RbMgCrF6 (P312, No. 149); DFT-PBEsol; calculated band gap: 2.35 eV
Zn8SSe7 (Cm, No. 8), neutral selenium vacancy defect (site 5 of 5), 32 atoms per supercell; DFT-PBEsol (remark: doubtful: it relaxed to a cell whose proportions differ from the given one's by over 8%); calculated largest energy gap near the Fermi level: 1.498 eV; calculated energy gap between occupied and unoccupied states: 1.498 eV
Sn4GeS5Se5 (Cm), sheet, 1 layer; HISS+SOC (remark: doubtful); electron affinity χ: 5.44 eV
Sr2Ta2O7 (strontium pyrotantalate) (C2/m, No. 12), (110) surface plane, film thickness 16.7 Å; vdW-DF3-opt1; VBM depth below vacuum: 6.22 eV
MgTi4O8 (F-43m); DFT-PBEsol; average volume per atom: 11.4 Å³/atom
Sr2V2O7 (distrontium divanadate) (P-1, No. 2), neutral strontium interstitial, 44 atoms per supercell; DFT-HSE06; largest displacement of a host atom: 0.704 angstrom
wurtzite carborundum, selenium dopant on a silicon site, substitution level 1/18; DFT-HSE06; calculated largest energy gap near the Fermi level: 1.236 eV; calculated energy gap between occupied and unoccupied states: 0.518 eV [lab value: undoped SiC (2H, P63mc): band gap = 3.2 eV]
KNa2P, (110)-oriented film, roughly 8 angstroms thick, using the ordered phase's crystallographic axes, outermost sodium atoms replaced by lithium; TASK; calculated band gap: 1.97 eV